Calculated properties

W(110) (clean surface), N atom (in C12H30MoN4; bonded to 2 C and Mo, and to W of the surface) of reacted Mo(NtBu)2(NMe2)2 (split into C10H24MoN3 (on W) and C2H6N (on W)), coverage 0.67 × 10¹⁴ cm⁻² | PBEsol ΔSCF on r2SCAN+rVV10 geometries (remark: its lab check passed, but had no case like this; other products may be lower) | core-level N 1s binding energy (from the Fermi level, calibrated to one measured line): 398.27 eV
pristine TiN(100), surface N atom (bonded to 5 Ti, and to W of the adsorbate; level with the adsorbate-free surface's top heavy atom) beside reacted WCl6 (split into Cl4W (on N and Ti) and 2 × Cl (on Ti)), coverage 0.86 × 10¹⁴ cm⁻² | PBEsol ΔSCF on r2SCAN+rVV10 geometries (remark: its lab check passed, but had no case like this; other products may be lower) | core-level N 1s binding energy (from the Fermi level, calibrated to one measured line): 398.16 eV | core-level N 1s binding-energy shift (relative to the substrate's own line): 0.73 eV
bare β-Si3N4(10-10), surface N atom (bonded to H and 2 Si; donating an H bond to N; level with the adsorbate-free surface's top heavy atom) beside reacted Hf(NMe2)4 (split into C6H17HfN3 (on N and Si), H (on N) and C2H6N (on Si)), coverage 0.76 per nm² | PBEsol ΔSCF on r2SCAN+rVV10 geometries (remark: its lab check passed, but had no case like this; other products may be lower) | core-level N 1s binding energy (from the vacuum level of the adsorbate-free surface, calibrated to one measured line): 403.41 eV | core-level N 1s binding-energy shift (relative to the substrate's own line): -0.25 eV
monoclinic HfO2(-111) hydroxylated to 2.3 bridged and 2.3 terminal OH groups/nm², N atom (in C6H18N3Sn; bonded to 2 C and Sn, and to Hf of the surface; one of 2 alike) of the adsorbed product of the step O-H* + Sn(NMe2)4 → O-Sn(NMe2)3* + HNMe2, coverage 0.76 × 10¹⁴ cm⁻² | r2SCAN ΔSCF on r2SCAN+rVV10 geometries (remark: its lab check passed, but had no case like this; the product may have lower forms) | core-level N 1s binding energy (from the vacuum level of the adsorbate-free surface, calibrated to one measured line): 403.43 eV
amorphous SiO2 bearing 4.1 fluorine atoms per square nanometer, N atom (in C8H24MoN4; bonded to 2 C and Mo; one of 3 alike) of reacted Mo(NMe2)4 (inserted into a surface Si-O bond), coverage 0.69 × 10¹⁴ cm⁻² | r2SCAN ΔSCF on r2SCAN+rVV10 geometries (remark: its lab check passed, but had no case like this; one small patch, and a learned potential made the glass; the surface is metastable, as it has a lower form; other products may be lower) | core-level N 1s binding energy (from the vacuum level of the adsorbate-free surface, calibrated to one measured line): 403.13 eV
TiO2(001) (anatase, hydroxylated, terminal OH at 4.7 nm⁻²), N atom (bonded to 2 C and Si) of intact adsorbed SiMe2(NMe2)2, coverage 0.78 × 10¹⁴ cm⁻² | r2SCAN ΔSCF on r2SCAN+rVV10 geometries (remark: its lab check passed, but had no case like this; the real surface's full reconstruction is left out; at best metastable, as a reacted form is lower) | core-level N 1s binding energy (from the vacuum level of the adsorbate-free surface, calibrated to one measured line): 403.92 eV